Simulation summary

SiH2I2 adsorbed on amorphous SiO2 with 4.1 OH per nm² (1.45 nm² cell) was studied in r2SCAN+rVV10 (remark: not checked against measurements; one patch of a glass that a learned potential made; the slab has a lower form), where its adsorption energy of the intact molecule, negative when bound equals -0.70 eV.
The Rh_i defect in Si (charge 0, spin 1/2, about C2v symmetry, nucleus: Si with 4 Si at 2.36 Å, 6.05 Å from the atom with the most spin, mean of 4 alike) was studied in DFT-HSE06 (remark: sensitive to the k-mesh; the isotropic part lacks core polarization), where its smallest-magnitude principal value of the ²⁹Si hyperfine tensor equals -1.98 MHz, its ²⁹Si principal hyperfine coupling constant (intermediate in magnitude) equals -2.09 MHz and its ²⁹Si A-tensor eigenvalue of greatest magnitude equals -4.18 MHz.
an isolated system of one neutral aluminum atom and one neutral calcium atom (lowest electronic state located, positive if the negative end points away from Ca) was studied in scalar-relativistic r2SCAN, where its μ(R = 1.6 Å) equals 6.64 D, its μ(R = 1.8 Å) equals 1.22 D, its μ(R = 2 Å) equals 2.08 D, its μ(R = 2.2 Å) equals 3.14 D, its μ(R = 2.4 Å) equals 3.96 D and its μ(R = 2.6 Å) equals 4.54 D.
The Au_Si defect in beta-Si3N4 (charge 0, spin 1/2, about C1 symmetry, nucleus: N with 2 Si at 1.73 to 1.74 Å and 1 Au at 2.05 Å, 3.05 Å from the atom with the most spin) was studied in PBEsol on HSE06 geometries (remark: the ground state is unsure), where its ¹⁴N Fermi contact hyperfine constant equals 11.8 MHz, its ¹⁴N anisotropic hyperfine constant b (A∥ = a + 2b) equals 5.02 MHz and its atomic spin population (Voronoi partitioning) equals 0.090 electrons.
the reactant complex of the gas-phase abstraction AlH(CH3)2 + H → AlH(CH2)(CH3) + H2 (doublet) was studied in ωB97X-D3(BJ), where its interatomic distance R(C-H) for the bond cleaved during the reaction equals 1.10 Å, its Mayer bond order for the carbon–hydrogen bond that undergoes cleavage in the reaction equals 0.94, its internuclear distance R(H–H) of the bond created by the reaction equals 3.15 Å and its MBO(H–H) for the bond made in the reaction equals 0.00.
Within DFT-PBEsol, the Va_Ir defect in Ir [Fm-3m] (remark: the same calculation in r2SCAN missed its lab check on diffusion in compounds, but not in pure metals) is found to have a defect formation energy, ΔEf of 1.89 eV.
the gas-phase dissociative electron attachment e⁻ + SiH(NMe2) → Si(NMe2) + H⁻ was studied in CCSD(T)//ωB97X-D3(BJ) (remark: not checked against measurements), where its 0 K thermochemical limit for the reaction equals 2.50 eV.
cubic SiP2 (at the r2SCAN equilibrium geometry) was studied in DFT-r2SCAN, where its vF (Fermi-surface average) equals 6.41 ×10⁵ m/s.
Within B2GP-PLYP-D3(BJ)//ωB97X-D3(BJ), gaseous RhI3 (name: rhodium triiodide) (remark: not checked against measurements; a ground state's spin is unsure) is found to have an AIE (cation rearranges) of 9.07 eV and an adiabatic electron affinity of 3.20 eV.
body-centered cubic V was studied in DFT-r2SCAN, where its lattice constant a equals 2.9824 Å. Measurements on V (Im-3m) find a = 3.024 Å (298 K, X-ray diffraction).
Within rev-vdW-DF2, Zn in place of one Mo atom in the top plane of the Mo(100) surface (remark: this method missed its lab check on pure metals) is found to have a substitutional energy of Zn at the Mo site (μ_Zn and μ_Mo from the pure solids) of -1.17 eV and an E_segr from a like site at 4.6 Å depth to this site (negative if exothermic) of -2.04 eV.
Within transition-state theory on CCSD(T)//PBE0-D3(BJ), the gas-phase reaction SbH2(NHMe) → SbH + MeNH2 (remark: not checked against measurements; the products need a change of spin) is found to have a log10 of the high-pressure-limit unimolecular rate constant k∞ in s⁻¹ at 200 °C of -6.4, a log10 of the high-pressure-limit unimolecular rate constant k∞ in s⁻¹ at 300 °C of -2.9 and a log10 of the high-pressure-limit unimolecular rate constant k∞ in s⁻¹ at 400 °C of -0.5.